Simulation summary

formula; case; theory; remark; result
Ruddlesden-Popper Sr2MoO4; (110) surface plane, terminated by half a layer of O, with Sr2MoO2 beneath; DFT-r2SCAN; -; "surface energy averaged over both terminations 1.10 J m-2; mean tensile surface stress averaged over in-plane directions 1.5 N/m"
alpha-quartz SiO2; As–vacancy complex (As(Si)–V(Si)); DFT-r2SCAN; "As_Si–v_Si(-1) has rearranged away from the named sites; the host may rearrange around As_Si–v_Si(-1)"; (0/1-) thermodynamic transition level above the valence band edge 2.38 eV